DFT results

r2SCAN run on Mg4Pd3Zn [P4/mmm] finished: ρ × λ (worst axis) = 15.1 ×10⁻¹⁶ Ω m²
r2SCAN run on monoclinic HgO6RhTe [C2/c] finished: E_f = -0.84 eV/atom
r2SCAN run on rhombohedral NPZnZr [R-3m] finished: n(N 2p) per atom summed over filled states = 4.1, centroid of the occupied N 2p PDOS (E_VBM = 0) = -4.09 eV
r2SCAN run on tetragonal Hf4Ni4Si7 [I4/mmm] finished: bulk modulus B = 183 GPa